Within HSE06, a nearest-neighbor Hᵢ–Li_{Ga} pair in wurtzite GaN (P6₃mc, no. 186) (charge 0, spin 1/2, about Cs symmetry, nucleus: Ga with 4 N at 1.94 to 1.95 Å, 4.76 Å from the atom with the most spin, mean of 2 alike) (remark: the isotropic part lacks core polarization) is found to have a smallest-magnitude principal value of the ⁶⁹Ga hyperfine tensor of -0.67 MHz, a ⁶⁹Ga A-tensor eigenvalue of intermediate magnitude of -7.08 MHz and a principal value of A(⁶⁹Ga) with the greatest magnitude of -7.25 MHz.

Within HSE06, a nearest-neighbor Ti_{Ga}–Ge_{Ga} pair in beta-Ga₂O₃ (C2/m, no. 12) (charge +1, spin 1/2, on the Ga site with 4 O at a mean 1.84 Å and the Ga site with 6 O at a mean 2.00 Å, about C1 symmetry, nucleus: Ga with 6 O at 1.93 to 2.07 Å, 3.05 Å from the atom with the most spin) (remark: rough, as it's sensitive to the k-mesh; the isotropic part lacks core polarization) is found to have a smallest-magnitude principal value of the ⁶⁹Ga hyperfine tensor of 121 MHz, a ⁶⁹Ga A-tensor eigenvalue of intermediate magnitude of 122 MHz and a principal value of A(⁶⁹Ga) with the greatest magnitude of 126 MHz.

Within HSE06, a vanadium atom occupying a Ga lattice site in ZB GaAs (charge -1, spin 3/2, about C3v symmetry, nucleus: Ga with 4 As at 2.44 to 2.47 Å, 3.98 Å from the atom with the most spin, mean of 6 alike) (remark: the isotropic part lacks core polarization) is found to have a smallest-magnitude principal value of the ⁶⁹Ga hyperfine tensor of 27.2 MHz, a ⁶⁹Ga A-tensor eigenvalue of intermediate magnitude of 27.2 MHz and a principal value of A(⁶⁹Ga) with the greatest magnitude of 29.6 MHz.